First-principles data

According to DFT-PBEsol, L12 PtNi3 (111) (space group #221) (film 4.2 angstroms in thickness) has an average DOS within approximately ±0.2 eV of the Fermi level of 1.790 states/eV per atom, a degree of spin polarisation around E_F of -76.68 %, a largest atomic spin magnetic moment of 0.745 μ_B and a μ_orb of the most magnetic element of 0.028 μ_B.

According to DFT (r2SCAN), HfGaAl (001) (space group #129) (film 14.0 angstroms in thickness) has an average DOS within approximately ±0.2 eV of the Fermi level of 0.511 states/eV per atom.